Calculated properties

- Zn3Au4Ni (#123): r2SCAN lattice parameter along the a axis 3.148 angstrom, c-axis length 12.22 angstrom
- Mg2WPd9 (P4/mmm): r2SCAN lattice parameter along the a axis 3.904 angstrom, c-axis length 11.88 angstrom
- La2O (#123): HISS DOS within ~0.2 eV of EF 0.785 states/eV per atom, mean carrier speed at the Fermi energy 4.678 10⁵ m/s
- Zn8Ta (#139), (1 0 0) slab, thickness t = 16.3 Å: PBEsol surface energy γ 1.0 J m⁻²